Calculated properties

Q: What does CHGNet 0.3.0 (machine-learned potential) give for the (100) orthorhombic Ti₂VO₆ surface in Pnnm, No. 58 (9.3 Å film)?
A: The surface energy per unit area is 0.52 J m⁻².

Task: estimate the r2SCAN result for the (110) surface of RhCu5 in P4/mmm (3.7 Å film).
Answer: surface energy per unit area 1.90 J m⁻²

Task: estimate the HISS result for the (110) surface of Ta2Ru3IrAl2 in P4mm (10.8 Å film) (remark: doubtful: it includes the strain energy of another functional's geometry).
Answer: surface energy per unit area 2.31 J m⁻²

Q: What does HSEsol give for the (100) tetragonal Zr₄NiGe surface in I422, No. 97 (6.5 Å film) (remark: doubtful: it includes the strain energy of another functional's geometry)?
A: The surface energy per unit area is 2.20 J m⁻².

Q: What does PET-OMAD-S (machine-learned potential) give for the (100) tetragonal LuPb₂ surface in I4/mmm, No. 139 (11.5 Å film)?
A: The surface energy per unit area is 0.73 J m⁻².

Q: What does LDA give for the (110) tetragonal Sc₅Ag₄Al surface in P4/mmm, No. 123 (4.8 Å film) (remark: doubtful: it includes the strain energy of another functional's geometry)?
A: The surface energy per unit area is 1.41 J m⁻².

Q: What does PBEsol give for the (010) orthorhombic NbW surface in Amm2, No. 38 (11.2 Å film)?
A: The surface energy per unit area is 3.61 J m⁻².

Q: What does PBEsol give for the (112̄0) hexagonal ZrAuGa surface in P6₃mc, No. 186 (6.5 Å film)?
A: The surface energy per unit area is 1.86 J m⁻².

Q: What does HSE06 give for the (010) surface of Hf3Ti2TaN6 in C2/m (4.7 Å film) (remark: doubtful: it includes the strain energy of another functional's geometry)?
A: The surface energy per unit area is 2.80 J m⁻².

Q: What does PBEsol give for the (001) orthorhombic YWN₃ surface in Cmcm, No. 63 (9.0 Å film)?
A: The surface energy per unit area is 1.21 J m⁻².

Q: What does MEAM (force field) give for the (100) orthorhombic Fe₂CoNi₃ surface in Cmmm, No. 65 (5.2 Å film)?
A: The surface energy per unit area is 2.13 J m⁻².

Q: What does MACE-MPA-0 (machine-learned potential) give for the (010) surface of Hf3NbCN2 in Imm2 (11.3 Å film)?
A: The surface energy per unit area is 1.67 J m⁻².

Task: estimate the PBEsol result for the (101̄0) hexagonal TiV₂ surface in P6₃/mmc, No. 194 (4.3 Å film).
Answer: surface energy per unit area 2.30 J m⁻²

Q: What does HSE06 give for the (10-11) surface of BaSi2 in P6/mmm (8.7 Å film) (remark: doubtful: it includes the strain energy of another functional's geometry)?
A: The surface energy per unit area is 0.36 J m⁻².

Task: estimate the PET-OMat-S (machine-learned potential) result for the (100) tetragonal Hf₂Co₂Au surface in P4/mbm, No. 127 (6.9 Å film).
Answer: surface energy per unit area 1.78 J m⁻²

Task: estimate the r2SCAN result for the (112̄0) trigonal Pb₂CdSTe₂ surface in P3̄m1, No. 164 (8.7 Å film).
Answer: surface energy per unit area 0.20 J m⁻²

Q: What does HSEsol give for the (100) triclinic Pd₁₃Sn₂ surface in P1̄, No. 2 (9.0 Å film) (remark: doubtful: it includes the strain energy of another functional's geometry)?
A: The surface energy per unit area is 1.69 J m⁻².

Q: What does HISS give for the (100) tetragonal ordered SrMg₀.₅Zn₀.₅Bi₂ surface in I4̄m2, No. 119 (11.4 Å film) (remark: doubtful: it includes the strain energy of another functional's geometry)?
A: The surface energy per unit area is 0.62 J m⁻².

Task: estimate the HSE06 result for the (11-20) surface of NiAgCu2 in R-3m (6.6 Å film) (remark: doubtful: it includes the strain energy of another functional's geometry).
Answer: surface energy per unit area 1.14 J m⁻²

Q: What does HSEsol give for the (001) orthorhombic Y₂InN surface in Cmcm, No. 63 (7.2 Å film) (remark: doubtful: it includes the strain energy of another functional's geometry)?
A: The surface energy per unit area is 1.11 J m⁻².

Task: estimate the PBEsol result for the (100) surface of Ag7Al in I4/mmm (6.1 Å film).
Answer: surface energy per unit area 1.16 J m⁻²

Q: What does r2SCAN+SOC give for the (112̄0) hexagonal SrAu₂Ga surface in P6₃/mmc, No. 194 (11.3 Å film) (remark: doubtful: it includes the strain energy of another functional's geometry)?
A: The surface energy per unit area is 0.83 J m⁻².

Task: estimate the PET-OMat-S (machine-learned potential) result for the (010) orthorhombic MgCoAs surface in Pnma, No. 62 (3.9 Å film).
Answer: surface energy per unit area 0.90 J m⁻²

Task: estimate the vdW-DF-cx result for the (100) surface of BaAu2ZnIn in I-4m2 (4.5 Å film) (remark: doubtful: it includes the strain energy of another functional's geometry).
Answer: surface energy per unit area 1.05 J m⁻²